First-principles data

GaAlPN (P-4m2); DFT (LDA); electronic DOS in a window of about ±0.2 eV centered on the Fermi energy: 0.086 states/eV per atom
LuSeF (Cmcm); DFT-PBEsol; max. Γ phonon freq. (computed cell): 486.3 cm^-1
HfTaMn<sub>2</sub> (P4/mmm); DFT-PBEsol (remark: doubtful: it relaxed to a cell whose proportions differ from the given one's by over 8%); volume per atom: 14 Å³/atom
Ti8CuAgZn2 (I4/mmm); r²SCAN+D3(BJ); electronic DOS in a window of about ±0.4 eV centered on the Fermi energy: 0.732 states/eV per atom; ΔE<sub>mix</sub> vs. P4/mmm Ti<sub>4</sub>AgZn and P4/mmm Ti<sub>4</sub>CuZn: 13.50 meV atom⁻¹